Simulation summary

When bcc W(110) under a thin melt-quenched SiO2 layer deposited with about 4 extra O atoms per nm² (layer loading 44 atoms per square nanometre, mean of 2 model structures, 114 Å² cell in plane) is calculated with LAK + Boltzmann transport (remark: the same calculation in r2SCAN missed its lab check; a learned potential made the layer), the diffuseness 1 - p of electron scattering (share of drift momentum lost, 0 if specular) is 0.618, the added resistivity times thickness per surface of a thick film (averaged over current directions) is 10.09 μΩ cm nm, the added resistivity times thickness per surface of a thick film (current along [001]) is 13.59 μΩ cm nm and the added resistivity times thickness per surface of a thick film (current along [1-10]) is 6.58 μΩ cm nm.
When pristine Si-terminated (10-11) surface of R-3m CaSi2 (cleavage plane chosen to leave the surface layer 1.02 Å above the adjacent (Si) layer, primitive (1×1) cell) is calculated with LAK + Boltzmann transport (remark: the same calculation in r2SCAN missed its lab check on pure metals), the diffuseness 1 - p of electron scattering (share of drift momentum lost, 0 if specular) is 0.329, the added resistivity times thickness per surface of a thick film (averaged over current directions) is 37.81 μΩ cm nm, the added resistivity times thickness per surface of a thick film (current along [1-210]) is 46.37 μΩ cm nm, the added resistivity times thickness per surface of a thick film (current along [10-1-2]) is 29.34 μΩ cm nm, the diffuseness 1 - p of electron scattering (share of drift momentum lost, 0 if specular) (before relaxation) is 0.253 and the added resistivity times thickness per surface of a thick film (if it were fully diffuse) is 114.85 μΩ cm nm.